formula, symmetry, system, method, remark, result
α-alumina, "R-3c, no. 167", "F(O)-V(O) associate, spin-polarized, total moment 0 μB at charge state -1 and 1 μB at charge state -2", DD-r²SCAN, a lower electronic state was found; the same atoms are lower as another defect; such values missed their lab check, emission linewidth at 0 K for hole capture by the -2 charge state 0.74 eV
wurtzite AlN, P63mc, "O on N's site next to interstitial H, net spin 1 μB at charge +1 and 0 μB at charge 0", r2SCAN, one charge is never the lowest (negative U); such values missed their lab check, full width at half maximum of the emission band at 0 K for electron capture at charge +1 0.80 eV
cubic yttrium oxide, -, "Hf(Y), Y sublattice position coordinated by 6 O atoms, mean separation 2.28 Å, total spin magnetization 1 μB (charge state 0), 0 μB (charge state -1), metastable state of the 0 defect", DD-r²SCAN, a lower electronic state was found; the host also self-traps holes; such values missed their lab check, emission linewidth at 0 K for hole capture by the -1 charge state 0.46 eV
silicon, -, "Pt(Si)-S(Si) associate, μ_tot(q = -1) = 1 μB, μ_tot(q = -2) = 0 μB, q = -1 in a metastable atomic configuration", HSE06, it has rearranged away from the named sites; one charge is never the lowest (negative U); such values missed their lab check, full width at half maximum of the emission band at 0 K for electron capture at charge -1 0.12 eV; emission linewidth at 0 K for hole capture by the -2 charge state 0.06 eV
boron nitride, "F-43m, no. 216", "Ti(B), spin-polarized, total moment 0 μB at charge state +1 and 1 μB at charge state 0", HSE06, such values missed their lab check, full width at half maximum of the emission band at 0 K for electron capture at charge +1 0.61 eV; emission linewidth at 0 K for hole capture by the 0 charge state 0.59 eV
2H-tungsten diselenide, "P63/mmc, no. 194", "Re(W), spin-polarized, total moment 1 μB at charge state 0 and 0 μB at charge state -1", DD-r²SCAN, such values missed their lab check, emission linewidth at 0 K for hole capture by the -1 charge state 0.13 eV
zinc-blende ZnS, -, "Ge(Zn), spin-polarized, total moment 1 μB at charge state +1 and 0 μB at charge state 0", r2SCAN, such values missed their lab check, full width at half maximum of the emission band at 0 K for electron capture at charge +1 0.33 eV; emission linewidth at 0 K for hole capture by the 0 charge state 0.28 eV
monoclinic zirconia, -, "Se(O), O site, CN = 3 (Zr), d_avg = 2.09 Å, M = 1 μB (q = +3), 0 μB (q = +2)", HISS, it has rearranged away from the named sites; one charge is never the lowest (negative U); the host also self-traps holes; such values missed their lab check, emission linewidth at 0 K for hole capture by the +2 charge state 0.50 eV